First-principles data

Q: What does DFT-LDA give for ordered In₀.₇₅Ga₀.₂₅Se₀.₇₅S₀.₂₅ [P3m1, #156]?
A: The volume per atom is 26.1 Å³/atom.

Q: What does DFT (PBE) give for ordered Cd₀.₅Zn₀.₅Te [P3m1, #156] ((0001)-plane biaxial strain: +2%, cell clamped out of plane)?
A: The m_e* is 0.06 mₑ.

Q: What does r2SCAN meta-GGA give for CaHf₂O₆Pb [I4̄2m, #121]?
A: The E_f is -3.27 eV/atom.

Task: estimate the PBE+D3(BJ) result for Hf₂Se₈VZr [P3̄m1, #164] ((0001) biaxial strain, ε = -1%).
Answer: electronic density of states near the Fermi level (within about 0.4 eV) 0.325 states/eV per atom, spin polarization near the Fermi level 48.30 %, largest local magnetic moment (spin contribution) 1.195 μ_B, strain energy 1.734 meV atom⁻¹ and ⟨σ_∥⟩ (tension positive) -1.253 GPa

Task: estimate the DFT (PBE) result for ordered Sn₀.₂Si₀.₈ [Cm, #8] ((010)-plane biaxial strain: +1%, cell clamped out of plane) (remark: doubtful: the gap is so narrow that the bands may be inverted).
Answer: m_e* 0.25 mₑ

Q: What does PBEsol+D3 give for ordered InP₀.₇₅As₀.₂₅ [Amm2, #38]?
A: The calculated E_gap is 0.23 eV.

Task: estimate the DFT-LDA result for Ni₄Pd₃ [R3̄m, #166] (ferromagnetic) (remark: doubtful: it includes the strain energy of another functional's geometry).
Answer: E_f 0.16 eV/atom

Q: What does GLLB-SC give for ordered Ga₀.₅Al₀.₅N [P3m1, #156]?
A: The hole conductivity effective mass (directional harmonic mean) is 0.718 mₑ.

Task: estimate the PBE+D3(BJ) result for B4N3P [P3m1].
Answer: electronic density of states near the Fermi level (within about 0.4 eV) 0.061 states/eV per atom

Task: estimate the DFT (PBE) result for sodium thallide (NaTl) [I4₁/amd, #141].
Answer: electronic density of states near the Fermi level (within about 0.4 eV) 0.389 states/eV per atom

Q: What does RPBE give for TiGeO4 [Pmn21]?
A: The hole conductivity effective mass (directional harmonic mean) is 1.795 mₑ.

Task: estimate the MACE-MPA-0 (machine-learned potential) result for Fe₂Ni₂PdPt₃ [Pmm2, #25].
Answer: lowest zone-center optical phonon frequency (negative if imaginary) 88.88 cm-1